Simulation summary

compound; case; theory; remark; outward displacement of the Si atom [Å]
amorphous SiO2 with a free OH coverage of 1.4 per nm²; top Si atom (originally bonded to 4 O) carrying 1 CF3COO (the surface has 1 H on its O atoms), 1.45 nm² supercell; r2SCAN+rVV10; "a state may be metastable; one patch of a glass that a learned potential made; the site is in a strained three-membered ring; the surface is metastable, as it has a lower form"; -0.26